Simulation summary

crystal  case  theory  result
the first intermediate in the aqueous cleavage of the Sn-O bond of Sn(OH)3-OZn(OH)(H2O)2 (a cluster model of an oxide of In, Ga, Zn or Sn, such as IGZO or ITO) by H3PO4  3 further explicit waters, etchant at 1 mol/L, a path on which the metal first binds the new group; at this point: with the bond whole and a new group other than water on the metal  B3LYP-D4/C-PCM  Sn-O distance (bond to the leaving group) 2.107 Å
transition state in the aqueous cleavage of the Sn-O bond of Sn(OH)3-OSn(OH)3 (a cluster model of SnO2) by acid hydrolysis with H3O⁺  no further explicit waters, etchant at 1 mol/L, hydrolysis; at this point: Sn-O breaks and H transfer  B3LYP-D4/C-PCM  Sn-O distance (bond to the leaving group) 3.046 Å; magnitude of the imaginary frequency 61 cm-1
gaseous Sn(OMe)⁻  triplet, anion of: methoxotin  ωB97X-D3(BJ)  Sn-O distance 2.080 Å
gaseous SnOI2⁺  doublet, cation of: diiodooxotin  ωB97X-D3(BJ)  Sn-O distance 1.940 Å; Sn-I distance (center to ligand) 2.535 Å; I-Sn-I angle 131 degrees; I-Sn-O angle 115 degrees